Simulation summary

Task: estimate the r2SCAN+rVV10 result for TlInI₂ (Amm2).
Answer: C11 25.4 GPa, C12 19.6 GPa, C13 10.0 GPa, C22 29.1 GPa, C23 10.9 GPa and C33 35.4 GPa